Computed values

Within DFT (PBEsol), the InCaClBr$_{2}$ (110) surface [No. 63] (12.2 Å film) is found to have a surface formation energy of 0.26 J/m².
Within MACE-MPA-0 (machine-learned potential), Fe3IrAl4 [P4/mmm] is found to have a volume per atom of 12.3 Å³/atom.
Within DFT-LDA, neutral Cd$_{i}$ in ordered CdS$_{0.5}$Te$_{0.5}$ [No. 122] (40-atom cell, from the pure elements) (remark: doubtful: it includes the strain energy of another functional's geometry) is found to have a formation enthalpy of 1.57 eV.
Zr2PS2 [R-3m] was studied in rVV10, where its volume per atom equals 21.3 Å³/atom.